First-principles data

At the GGA-PBEsol level, CHf5O2Zr (space group Cm, monoclinic) shows a longitudinal speed of sound in a polycrystal of 4.836 km/s, a transverse speed of sound in a polycrystal of 2.576 km/s and an elastic Debye temperature of 344.8 K.
According to r2SCAN+D3(BJ), As2Bi4Po6Se3 (space group C2/m, monoclinic) has a density of 8.367 g/cm³, a mean distance to the nearest neighbour of 2.878 Å, a lattice constant a of 7.402 Å, a lattice constant b of 12.78 Å, a lattice constant c of 10.69 Å and a β of the conventional cell of 103.6 °.
When MoO3 (Pnma) is measured, the formation enthalpy is -180 kcal/mol. At the MS1 level, beta′-MoO3 (space group P21/c) (remark: doubtful: it includes the strain energy of another functional's geometry) shows a formation energy of -1.97 eV/atom.
According to optB88-vdW, a neutral Pd vacancy in PdAl3 (space group Pnma) (32-atom cell) has a density of states within about 0.4 eV of the Fermi level of 0.302 states/eV per atom.
According to MACE-MPA-0 (machine-learned potential), Co2Ni5Pd4 (space group C2/m, monoclinic) has a volume of 12.7 Å³/atom.
According to GGA-PBEsol, a NiRu4Y5(110) slab (space group P4/mmm, tetragonal) (7.1-Å-thick slab) has a surface energy of 1.72 J/m2.
At the HSE level, the (001) surface of Sc5S2 (space group C2/c) (12.4 Å film) shows a work function of 3.36 eV.
According to GGA-PBEsol, a (11-20) film of BaGe2YZn2 (thickness ≈ 8 Å, indices referred to the ordered cell, Cd substituted for the outermost Zn) has a density of states within about 0.2 eV of the Fermi level of 0.750 states/eV per atom.
At the SCAN level, a H4N2Sr(001) slab (space group I41/amd, tetragonal) (13.6-Å-thick slab) shows an ionization potential of 4.11 eV.
According to LDA, CaCuRuSrZn6 (space group Cm, monoclinic) has a density of states within about 0.4 eV of the Fermi level of 0.467 states/eV per atom.
According to PET-MAD-S 1.6 (machine-learned potential), a neutral vacancy on the Ga sublattice (V_Ga) in BaGa4Zn3 (space group P4/mmm, tetragonal) (32-atom cell, chemical potentials of the pure elements) has a formation energy of 1.13 eV.
At the GGA-PBEsol level, Sc4Bi2O (space group I4/mmm) shows an elastic constant C33 of 121.6 GPa, an elastic constant C44 of 14.65 GPa, a Poisson's ratio (Hill average) of 0.348, a longitudinal speed of sound in a polycrystal of 4.215 km/s, a transverse speed of sound in a polycrystal of 2.036 km/s and an elastic Debye temperature of 250.3 K.
According to GGA-PBEsol, Nb substituting for Sn (next to 2 S and 4 Te) in TiSn3S4Te4 (space group C2) (1 in 6) has a substitution energy of -1.43 eV.
At the r2SCAN+rVV10 level, the (11-20) surface of ZnMoF6 (space group R-3) (13.0 Å film) shows a largest spin moment on one atom of 1.270 μB.
According to SCAN+rVV10, HfMgNiZn (space group F-43m, cubic) (remark: doubtful: it includes the strain energy of another functional's geometry) has a formation energy of -0.31 eV/atom.
At the MACE-MPA-0 (machine-learned potential) level, Co2Ir3NiW2 (space group Pm, monoclinic) shows a volume of 13.4 Å³/atom.
According to optB88-vdW, Ba3Br5PSr (space group Imm2, orthorhombic) (remark: doubtful: it includes the strain energy of another functional's geometry) has an energy of mixing from Sr4PBr5 and Ba4PBr5 in the C2/m structure of -16.27 meV/atom.
According to PET-OMat-S (machine-learned potential), Ag2Ga2IMg2Se5 (space group Cc, monoclinic) (far configuration) has an interaction energy of the pair (negative for attraction) of 0.079 eV.
According to revTPSS, a CdPb4S5(100) slab (space group Immm, orthorhombic) (8.2-Å-thick slab) (remark: doubtful: the cells may differ in a second way, such as a distortion that only some of them made, so their differences needn't come from the stated change) has a calculated band gap of 1.48 eV.
According to GGA-PBEsol, an Au5GaSc6(010) slab (space group Cmmm, orthorhombic) (14.3-Å-thick slab) has a work function of 3.76 eV.
In the lab, undoped FePS (arsenopyrite type, P21/c) shows a band gap of 0.25 eV (ceramic, thermal gap, from data above 500 K, resistivity versus temperature). At the r2SCAN+rVV10 level, Os replacing Fe (Os_Fe) in FePS (space group P21/c, monoclinic) (substitution level 1/12) shows a calculated widest gap near the Fermi level of 0.636 eV and a calculated gap between filled and empty levels of 0.636 eV.
According to HSE, a N2NaTa(110) slab (space group I-42d, tetragonal) (3.8-Å-thick slab) has an electron affinity of 2.62 eV.
At the r2SCAN+D3(BJ) level, Ag2Te3 (space group Immm, orthorhombic) shows a density of states within about 0.2 eV of the Fermi level of 0.252 states/eV per atom.
At the r2SCAN+D3(BJ) level, Ir replacing Ga (Ir_Ga) in wurtzite gallium phosphide (space group P63mc, hexagonal) (substitution level 1/18) shows a substitution energy of 2.08 eV.
According to GGA-PBEsol, CrTiV2 (space group P4/mmm, tetragonal) has a density of states within about 0.4 eV of the Fermi level of 1.409 states/eV per atom.
According to GGA-PBEsol, a neutral vacancy on the As sublattice (V_As) (site 1 of 3) in As8Ga9N (space group P31m, trigonal) (36-atom cell, chemical potentials of the pure elements) has a formation energy of 2.65 eV.
At the r²SCAN level, Ga2Sr5 (space group C2/c, monoclinic) shows a calculated band gap of 0.00 eV.
According to HSE, Se replacing Br (Se_Br) (2-fold site) in Br3PbTl (space group Cmcm, orthorhombic) (substitution level 1/18) has a lattice constant a of 4.440 Å, a lattice constant b of 14.62 Å, a lattice constant c of 11.17 Å, a mean distance from the doped site to its 2 nearest neighbours of 2.997 Å and a change in volume per atom of 0.070 %.
According to GGA-PBEsol, a Pd2Pt3Zn4(10-11) slab (space group P-3m1, trigonal) (10.1-Å-thick slab) has a surface energy of 1.68 J/m2.
Measurements on In0.5Ga0.5Sb (alloy, F-43m) find a band gap of 0.34 eV. At the LDA level, ordered In0.5Ga0.5Sb (space group P3m1, trigonal) shows a calculated band gap of 0.00 eV.
At the GGA-PBEsol level, an AgMgSn(110) slab (space group I4/mmm, tetragonal) (4.5-Å-thick slab) shows a density of states within about 0.2 eV of the Fermi level of 0.265 states/eV per atom.
At the r2SCAN+SOC level, the (100) surface of MgPt2Si2 (space group C2/m) (9.9 Å film) shows a calculated band gap of 0.00 eV.